{"formula": "TaNbP2", "sg": "P3m1", "xc": "LDA", "average vF [10⁵ m/s]": 2.031}
{"formula": "AgMg", "sg": "R-3m", "xc": "PBEsol", "remark": "doubtful", "average vF [10⁵ m/s]": 11.19}